Simulation summary

Ca2Rh2Mg (Immm) | PBEsol (remark: without LO-TO splitting) | highest phonon wavenumber at q = 0 (without LO–TO splitting) 309 cm⁻¹
Li2Tl2STe3 (#5) | HSE06 (remark: without LO-TO splitting) | highest phonon wavenumber at q = 0 (without LO–TO splitting) 364 cm⁻¹